Computed values

Compound, Space group, Method, Result
Rb3K2CuSb2, "R-3m, #166", r²SCAN+rVV10, Cu–Sb nearest-neighbor distance 2.48 Å; Rb–Cu nearest-neighbor distance 3.55 Å; K–Sb nearest-neighbor distance 3.57 Å; Rb–K nearest-neighbor distance 3.74 Å
SrPbF6, "Fm-3m, #225", r2SCAN, energy above the convex hull 33 meV per atom; cohesive energy (E_coh) 4.14 eV/atom; volumetric mass density 3.79 g/cm^3; formation energy with SOC -2.866 eV/atom